1. amorphous multicomponent oxide with In, Ga and Zn cations in a mole ratio of 3:1:2, Ga atom (bonded to 4 O; 3.36 Å from the defect) at an O vacancy (charge 0; the missing O was bonded to 2 In and 1 Ga; nearest metals Ga at 1.5 Å, In at 1.8 Å, In at 2.5 Å, Ga at 3.4 Å and Zn at 3.5 Å): LAK on r2SCAN geometries (remark: such values missed their lab check; a learned potential made the glass) quadrupole coupling C_Q of ⁷¹Ga -17.7 MHz
2. amorphous SiO₂ with a methylated surface, used as a model of SiOCH, having 2.8 Si-CH₃ and 1.4 OH per square nanometer, iodoethane adsorbed, cell footprint 1.45 nm²: r2SCAN+rVV10 (remark: one patch of a glass that a learned potential made; the slab may have a lower form) change in the cell's dipole moment on adsorption (positive if its positive end points outward) -0.20 e Å, zero-point correction to the adsorption energy 0.03 eV, harmonic entropy of adsorption (250 °C, 1 bar) -162 J/(mol K)
3. F-terminated Si₀.₅Ge₀.₅(100)-(2×1) surface with one F per dimer atom, etch step (*Ge)(*GeF)(*Si)SiF + H(g) → (*Ge)(*Si)SiHF + *GeF• (H• breaking the Si-Ge dimer bond, from the Si side), reactant-state bonds at one Si centre: r(Si–F) = 1.59 Å, r(Si–Si) = 2.36 Å, r(Si–Ge) = 2.39/2.47 Å, cell area = 1.22 nm²: HSE06-D3(BJ)//r2SCAN+rVV10 with a ωB97M-V cluster correction (remark: not checked against measurements; one random arrangement of the alloy) reaction energy (from the separated reactants to the product) -1.95 eV
4. β-silicon nitride: r2SCAN + 3- and 4-phonon and isotope scattering (remark: not checked against measurements; this method makes the pure crystal's conductivity far too high) mean phonon scattering rate at 300 K (2 THz) 6.0 ns⁻¹, mean phonon scattering rate at 300 K (3 THz) 13 ns⁻¹, mean phonon scattering rate at 300 K (4 THz) 17 ns⁻¹, mean phonon scattering rate at 300 K (6 THz) 38 ns⁻¹, mean phonon scattering rate at 300 K (8 THz) 52 ns⁻¹, mean phonon scattering rate at 300 K (12 THz) 86 ns⁻¹
5. gas-phase electron-impact dissociative ionization e + InClBr₂ → InBr₂⁺ + Cl + 2e: CCSD(T)//ωB97X-D3(BJ) (remark: not checked against measurements) thermochemical threshold energy at 0 K 11.45 eV
6. gaseous TeI3⁻, singlet, anion of: tellurium triiodide: ωB97X-D3(BJ) zero-point energy 0.042 eV
7. a-Al₂O₃ surface, no adsorbates, ligand transfer O* + NbF5 → O-NbF4* + F*, which hands F to a top Al atom (originally bonded to 3 O), simulation cell with a 1.11 nm² cross-section parallel to the surface: ωB97M-V//r2SCAN+rVV10 (remark: not checked against measurements; one patch of a glass that a learned potential made) reaction energy (from the separated reactants to the product) -2.65 eV, reaction energy (from the separated reactants to the product, at the best site found) -3.24 eV
8. bare Si(100), with buckled dimers (p(2×2)) versus amorphous Si2N2O with 1.7 NH2, 3.4 OH and 3.4 NH per nm², initial uptake of Si2H6 with no inhibitor, precursor pressure of 10 Pa: transition-state theory on r2SCAN+rVV10 (no better than guessing on published processes) (remark: this method missed its lab check on sticking probabilities; first steps on ideal surfaces, not a film's selectivity; one patch of a glass that a learned potential made; the slab has a lower form; this approach missed its lab check on selectivity) log10 of the uptake rate on bare Si over that on Si2N2O (400 °C) 9.7
9. clean (1̄11)-oriented monoclinic HfO₂ surface, F atom (in C4F5; bonded to C; F-C 1.30 Å; one of 2 alike) of reacted hexafluorobutadiene (split into C4F5 (on Hf and O) and F (on Hf)), at a coverage of 0.76/nm²: HSE06 ΔSCF on r2SCAN+rVV10 geometries (remark: not checked against measurements; other products may be lower) core-level F 1s binding-energy shift (relative to F bonded to C in gaseous C4F6, 1.31 Å from its heavy neighbour) -1.13 eV
10. the reaction CH3CCH* + O* → CH3CC* + OH* on Mo(321): rev-vdW-DF2 (remark: this method missed its lab check) activation barrier from the separately adsorbed reactants 1.42 eV
11. gaseous NbOCl3⁺, doublet, cation of: trichlorooxoniobium: ωB97X-D3(BJ) largest Cl-Nb-O angle 109 degrees
12. amorphous phase of InGaZnO₄ (270 K/ps quench), O atom (bonded to 1 In, 1 Ga and 1 Zn; 3.74 Å from the defect) at interstitial H (charge -1; as a hydroxyl; nearest metals Zn at 2.3 Å, In at 2.5 Å, In at 2.6 Å, In at 2.7 Å and In at 2.9 Å): r2SCAN meta-GGA (remark: not checked against measurements; a learned potential made the glass; metals trap two of the electrons, and in HSE06 such forms are almost never as stable as charge +1; without the cell's charged background, about 0.2 eV higher per unit of positive charge; with the core hole its sign may differ) initial-state O 1s binding-energy shift (relative to its element's mean in the defect-free film) -0.41 eV, initial-state O 1s binding-energy shift (relative to the same atom without the defect) -0.24 eV
13. BAs (F-43m), As vacancy at the coherent twin boundary on (111), a rotation twin, charge +1, relative to its site in the bulk on the polar fault's lower-energy side: r2SCAN (VASP) (remark: not checked against measurements; uncertain by about 0.005 eV from the potential step across the fault) site energy (1.1 Å from the fault's middle towards the cation face, in hexagonal stacking) 0.077 eV, site energy (1.7 Å from the fault's middle towards the anion face, in cubic stacking) 0.007 eV, site energy (3.8 Å from the fault's middle towards the cation face, in cubic stacking) 0.098 eV, site energy (4.5 Å from the fault's middle towards the anion face, in cubic stacking) 0.004 eV, site energy (6.6 Å from the fault's middle towards the cation face, in cubic stacking) 0.040 eV
14. dissociative (e,2e) ionization of gas-phase Mo(CO)₂(PH₃) to PH₃⁺ and neutral Mo(CO)₂: ωB97M-V//ωB97X-D3(BJ) (remark: not checked against measurements; a ground state's spin is unsure) thermochemical threshold energy at 0 K 11.61 eV
15. reaction Mo(N(CH3)2)2* + H* → Mo(N(CH3)2)* + HN(CH3)2* on Si-terminated tetragonal MoSi2(112): harmonic transition-state theory on r2SCAN+rVV10//rev-vdW-DF2 (remark: the same calculation in rev-vdW-DF2 missed its lab check on barriers) log10 of the forward rate constant in s⁻¹ (200 °C, per site at unit coverages) -6.4, log10 of the forward rate constant in s⁻¹ (300 °C, per site at unit coverages) -3.0, log10 of the forward rate constant in s⁻¹ (400 °C, per site at unit coverages) -0.6, log10 of the backward rate constant in s⁻¹ (300 °C, per site at unit coverages) 3.4
16. L1_2 Al₃Sc(111)/B/L1_2 Al₃Sc(111) junction with 8.1 B atoms/nm², stack given from the bottom upwards, close-packed rows parallel, two leads in alignment: r2SCAN meta-GGA (remark: an idealized interface; a lower structure may exist) mean Bader charge of the interlayer's B atoms -1.92 e, shortest B-Al distance 2.03 Å, shortest B-Sc distance 2.55 Å
17. clean W(110) surface, Mo atom (in C5MoO5; bonded to 5 C, and to 4 W of the surface) of reacted Mo(CO)6 (split into C5MoO5 (on W) and CO (on W)), at a coverage of 0.88/nm²: r2SCAN+rVV10 (remark: other products may be lower) shortest bond length Mo-C 2.05 Å, longest bond length Mo-C 2.19 Å, shortest bond length Mo-W (to the surface) 2.73 Å, longest bond length Mo-W (to the surface) 3.22 Å, height above the adsorbate-free surface's top heavy atom 2.2 Å
18. aluminum (Fm3̄m, no. 225), complex of off-centre F_Al with one H interstitial, cell with 108 lattice sites, solute–solute distance 2.15 Å, 1 bridging host atom, F 3-fold and H 3-fold coordinated to Al: RPBE on rescaled r2SCAN geometries (remark: not checked against measurements; takes r2SCAN's k-mesh correction, which is too large for this functional; may include binding to the vacancy beside F; the interaction reaches far, so further shells and periodic images may matter) binding energy (positive if they attract) 0.271 eV
19. an isolated pair of neutral He and Si atoms, lowest electronic state found, relative to the separate atoms: scalar-relativistic MP2 (remark: not checked against measurements) interaction energy (2 Å apart) 0.290 eV, interaction energy (2.2 Å apart) 0.144 eV, interaction energy (2.4 Å apart) 0.064 eV, interaction energy (2.6 Å apart) 0.023 eV
20. otherwise H-covered Si(001)-2×1, band of the wag of BH2 bonded to Ge and Si (mixed with the bend of SiH bonded to B and two Si; the higher in wavenumber of 2 such; one mode per cell) at the reacting site after the step BH3(g) → BH2* + H* (at the two atoms of one dimer (bare Si and bare Ge)), 2.4 nm² cell: DFT (PBEsol) (remark: not checked against measurements; the product may have lower forms) infrared intensity (per cell, field normal to the surface) 3.2 km/mol
21. amorphous In-Ga oxide (In:Ga = 1:1), Ga atom (bonded to 4 O; 2.95 Å from the defect) at an O vacancy holding two H (charge +2; as one H on metal and a hydroxyl; the missing O was bonded to 1 In and 2 Ga; nearest metals Ga at 1.6 Å, In at 2.1 Å, Ga at 2.7 Å, Ga at 3.0 Å and In at 3.2 Å): r2SCAN meta-GGA (remark: such values missed their lab check; a learned potential made the glass) quadrupole coupling C_Q of ⁷¹Ga 9.0 MHz, field-gradient asymmetry η 0.78
22. clean In₂O₃(111) slab with the bixbyite structure, reaction InCl3* + NH3(g) → InCl3(NH3)* at a top In atom (originally bonded to 5 O), simulation cell with a 1.78 nm² cross-section parallel to the surface: HSE06-D3(BJ)//r2SCAN+rVV10 (remark: not checked against measurements; a state may be metastable; the last uptake includes an O atom's return to its site) reaction energy of the ligand's uptake -1.14 eV
23. atomic F adsorbed on bare Ge(111), with adatoms and rest atoms (2×2), surface coverage 0.60 /nm²: RPBE-D3//r2SCAN+rVV10 (remark: the same calculation in r2SCAN+rVV10 missed its lab check; the gap nearly closes, so it's sensitive to the cell and method) adsorption energy (negative if bound) -4.17 eV, adsorption energy (against half a free F2 molecule) -3.19 eV
24. magnesium and titanium co-doped AlN, hexagonal BN-like polymorph with planarity enforced, 8.33% and 8.33% of cation sites respectively, wz (0001) in-plane lattice, ε∥ = -3%, 1 SQS, Al₄₀Mg₄Ti₄N₄₈: r2SCAN+rVV10 (remark: not checked against measurements) energy relative to the wurtzite film 567.0 meV per formula unit
25. electron-induced dipolar dissociation of gaseous SiH₂(CO) into H⁻ and SiH(CO)⁺: r2SCAN-D4//ωB97X-D3(BJ) (remark: not checked against measurements) thermochemical threshold energy at 0 K 10.75 eV
26. S substituting for Ru at the Σ9 (221)[1-10] symmetric tilt grain boundary in CsCl-type RuAl, one solute atom per 0.80 nm²: r2SCAN meta-GGA (remark: not checked against measurements; the solute relaxes over 1 Å off that site) segregation energy from a substitutional site in bulk RuAl (negative if bound) (most stable site) -1.92 eV
27. amorphous In-Ga-Zn oxide (In:Ga:Zn = 1:1:2), O atom (bonded to 2 Ga and 1 Zn; 3.74 Å from the defect) at interstitial H (charge -1; as H on metal; nearest metals Ga at 1.7 Å, In at 1.9 Å, Zn at 2.7 Å, In at 3.1 Å and Zn at 3.2 Å): LAK on r2SCAN geometries (remark: such values missed their lab check; a learned potential made the glass; usually not the lowest form at this charge) quadrupole coupling C_Q of ¹⁷O -4.47 MHz
28. gaseous Ni(CO)2(NH3)⁺, doublet, cation of: amminedicarbonylnickel: ωB97X-D3(BJ) shortest Ni-C distance (center to ligand) 1.917 Å, longest Ni-C distance (center to ligand) 1.939 Å, Ni-N distance 2.017 Å, C-Ni-C angle 101 degrees, smallest C-Ni-N angle 108 degrees, largest C-Ni-N angle 151 degrees
29. clean Ru(0001) surface, reaction [C2H3O2]* + HfI4 → I* + [C2H3O2]HfI3* at a full inhibitor layer of acetic acid (bound by AcOH → C2H3O2* + ½ H2; 7.6 per nm²), less one molecule per cell,, cell footprint 1.57 nm²: rev-vdW-DF2//r2SCAN+rVV10 (remark: not checked against measurements) reaction energy (from the separated reactants to the adsorbed products) -1.68 eV
30. fivefold-coordinated site on the α-AlF₃ (011̄2) surface, ligand transfer F* + BCl3 → Cl* + BFCl2, which hands Cl to a top Al atom (originally bonded to 5 F), simulation cell with a 1.92 nm² cross-section parallel to the surface: r2SCAN+rVV10 (remark: this method missed its lab check on barriers; a lower path may exist; the saddle may be that of another motion) activation barrier (from the adsorbed state) 0.46 eV, transition-state energy (relative to the separated reactants) -0.62 eV, reverse barrier (from the adsorbed products) 0.00 eV
31. gas-phase dissociative electron attachment e⁻ + NbEtCl4 → NbCl4⁻ + C2H5: B2GP-PLYP-D3(BJ)//ωB97X-D3(BJ) (remark: not checked against measurements) thermochemical threshold energy at 0 K -0.83 eV
32. rutile TiO2 with 1 Hf for Ti in 8 formula units, (101) film clamped to the lattice of MoO2, space group P1, the ideal rutile cell's axes: PBEsol on r2SCAN+rVV10 geometries (remark: not checked against measurements; for one orientation of the dopants) mean Born effective charge of Ti along a 5.30 e, mean Born effective charge of Ti along b 5.57 e, mean Born effective charge of Ti along c 7.27 e, mean Born effective charge of Hf along a 5.35 e, mean Born effective charge of Hf along b 5.99 e, mean Born effective charge of Hf along c 7.12 e